Simulation summary

GGA-PBEsol gives Cs3O4F in I4/mmm a DOS within ~0.2 eV of E_F of 1.470 states/eV per atom, a G_Hill of 8.58 GPa, an isotropic Young's modulus in the Voigt–Reuss–Hill (VRH) scheme of 22.61 GPa, an elastic stiffness c11 of 34.43 GPa, an elastic stiffness c12 of 24.10 GPa and an elastic stiffness c13 of 7.08 GPa.

HSE gives trigonal Rb2LiIrI6 in P-3m1 (at 2 GPa) a computed E_g (direct) of 2.502 eV.

WC gives tetragonal CdAl2GeN4 in I-42m (remark: doubtful: it includes the strain energy of another functional's geometry) a ΔE_f of -0.72 eV/atom.

r²SCAN predicts that trigonal Ru2Al2Ge in P-3m1 has a lowest zone-centre optic mode frequency (negative when imaginary) of 98.41 cm^-1.

GGA-PBEsol predicts that monoclinic InAl6P4Sb3 in Cm has a mean atomic volume of 24.4 Å³/atom.

SevenNet-0 (machine-learned potential) predicts that cubic VRu2Si in Fm-3m (at 5 GPa) (remark: not the ground state) has a lowest zone-centre optic mode frequency (negative when imaginary) of 77.34 cm^-1.

GGA-PBEsol gives tetragonal Ba2SbH in P4/nmm a bulk modulus of 33 GPa.

HSE predicts that tetragonal ZnAl2SiN4 in I-42m (on the lattice of ZnAl2GeN4) has a computed energy gap of 4.54 eV.